Computed values

| compound | symmetry | method | result | expt. |
|---|---|---|---|---|
| Bi2(SeO3)2(SeO4) | C2/c | the Bethe-Salpeter equation (on r2SCAN's bands) | binding energy of the lowest singlet exciton by the Bethe-Salpeter equation 0.682 eV; height of the lowest singlet exciton above the lowest triplet 530.9 meV; best-polarised oscillator strength of the first bright exciton 1.6 per nm³; total oscillator strength of the first bright exciton 0.54 per nm³; separation of the lowest singlet from the first that isn't dark 0.000 meV; height of the first bright exciton above the lowest singlet 30 meV | - |
| Ruddlesden-Popper Sr2TiO4 | I4/mmm | the Bethe-Salpeter equation (on r2SCAN's bands) | binding energy of the lowest singlet exciton by the Bethe-Salpeter equation 0.437 eV; height of the lowest singlet exciton above the lowest triplet 6.1 meV; best-polarised oscillator strength of the first bright exciton 0.2 per nm³; total oscillator strength of the first bright exciton 0.14 per nm³; separation of the lowest singlet from the first that isn't dark 23 meV; height of the first bright exciton above the lowest singlet 23 meV | - |
| (CH₃NH₃)₂CdI₄ | Cmce, #64 | the Bethe-Salpeter equation (on r2SCAN's bands) | binding energy of the lowest singlet exciton by the Bethe-Salpeter equation 0.645 eV; height of the first bright exciton above the lowest singlet 142 meV; separation of the lowest singlet from the first that isn't dark 142 meV; total oscillator strength of the first bright exciton 0.35 per nm³; best-polarised oscillator strength of the first bright exciton 1.06 per nm³; height of the lowest singlet exciton above the lowest triplet 221.4 meV | - |
| Bi2W2O9 | Pbcn | the Bethe-Salpeter equation (on r2SCAN's bands) | binding energy of the lowest singlet exciton by the Bethe-Salpeter equation 0.329 eV; separation of the lowest singlet from the first that isn't dark 0.000 meV | - |
| YSc3O6 | Ia-3 | the Bethe-Salpeter equation (on r2SCAN's bands) | binding energy of the lowest singlet exciton by the Bethe-Salpeter equation 0.577 eV; separation of the lowest singlet from the first that isn't dark 201 meV; height of the lowest singlet exciton above the lowest triplet 29.3 meV | - |
| Au₂O(SeO₃)₂ | Pba2, #32 | the Bethe-Salpeter equation (on r2SCAN's bands) | binding energy of the lowest singlet exciton by the Bethe-Salpeter equation 1.106 eV; height of the lowest singlet exciton above the lowest triplet 377.3 meV; separation of the lowest singlet from the first that isn't dark 0.000 meV | - |
| MgTeO₄ | P2₁/c, #14 | the Bethe-Salpeter equation (on r2SCAN's bands) | binding energy of the lowest singlet exciton by the Bethe-Salpeter equation 0.506 eV; height of the first bright exciton above the lowest singlet 299 meV; separation of the lowest singlet from the first that isn't dark 299 meV; total oscillator strength of the first bright exciton 0.50 per nm³; best-polarised oscillator strength of the first bright exciton 1.5 per nm³; height of the lowest singlet exciton above the lowest triplet 171.5 meV | - |
| K6MgO4 | P63mc | the Bethe-Salpeter equation (on r2SCAN's bands) | binding energy of the lowest singlet exciton by the Bethe-Salpeter equation 0.788 eV; height of the lowest singlet exciton above the lowest triplet 43.1 meV; best-polarised oscillator strength of the first bright exciton 1.2 per nm³; total oscillator strength of the first bright exciton 0.41 per nm³; separation of the lowest singlet from the first that isn't dark 196 meV; height of the first bright exciton above the lowest singlet 230 meV | - |
| powellite (calcium molybdenum oxide) | - | the Bethe-Salpeter equation (on r2SCAN's bands) | binding energy of the lowest singlet exciton by the Bethe-Salpeter equation 1.602 eV; height of the first bright exciton above the lowest singlet 390 meV; separation of the lowest singlet from the first that isn't dark 189 meV; total oscillator strength of the first bright exciton 0.28 per nm³; best-polarised oscillator strength of the first bright exciton 0.8 per nm³; height of the lowest singlet exciton above the lowest triplet 256.7 meV | - |
| sodium tetrafluoridobromate(III) | I4/mcm, #140 | the Bethe-Salpeter equation (on r2SCAN's bands) | binding energy of the lowest singlet exciton by the Bethe-Salpeter equation 3.324 eV; height of the lowest singlet exciton above the lowest triplet 858.2 meV; separation of the lowest singlet from the first that isn't dark 2230 meV; height of the first bright exciton above the lowest singlet 2241 meV | - |
| rock-salt baria | Fm3̄m, #225 | the Bethe-Salpeter equation (on r2SCAN's bands) | binding energy of the lowest singlet exciton by the Bethe-Salpeter equation 0.350 eV; height of the lowest singlet exciton above the lowest triplet 18.6 meV; best-polarised oscillator strength of the first bright exciton 1.4 per nm³; total oscillator strength of the first bright exciton 1.38 per nm³; separation of the lowest singlet from the first that isn't dark 222 meV; height of the first bright exciton above the lowest singlet 222 meV | exciton binding energy 56 meV |